Formula & Space group & System & Functional & Remark & Result \\
\hline
InGaZnO$_{4}$ & P2/m & complex formed by a Ga-on-Zn antisite defect and N incorporated on the O sublattice (GaZn–NO), Ga and Zn ordered in rows, charge +1, spin 1/2, on the O site with 2 Ga and 2 Zn at a mean 2.03 Å, about Cs symmetry, nucleus: In with 6 O at 2.14 to 2.22 Å, 3.22 Å from the atom with the most spin & DD-PBE0 on HSE06 geometries & the isotropic part lacks core polarization & isotropic hyperfine coupling constant a$_{iso}$ for ¹¹⁵In -21.6 MHz; ¹¹⁵In anisotropic HF coupling A$_{aniso}$ (A∥ = A$_{iso}$ + 2A_aniso) -0.33 MHz \\
hydrolysis of the Si–C bond of Si(OH)F$_{2}$-CH$_{3}$ (a low-k organosilicate cluster model) in aqueous solution & - & associative mechanism, in pure water, 3 extra water molecules treated explicitly & DLPNO-CCSD(T)/CBS//B3LYP-D4 plus ωB97M-V/SMD solvation & this method missed its lab check & Gibbs free energy of activation ΔG‡ at 25 °C for the greatest climb from the reactants or any previously reached minimum 177.2 kJ/mol; log10 of the per-bond transition state theory rate in s⁻¹ at 25 °C in pure H2O -18.2 \\